Task: estimate the HSE06 result for vanadium (V, which isn't a vacancy) on Si's site in 3C-SiC in F-43m (3C polytype, charge -1, spin 1, about Td symmetry).
Answer: combined contribution of all carbon atoms to the net spin magnetisation 0.01 electrons, combined contribution of all silicon atoms to the net spin magnetisation 0.13 electrons and combined contribution of all vanadium atoms to the net spin magnetisation 1.87 electrons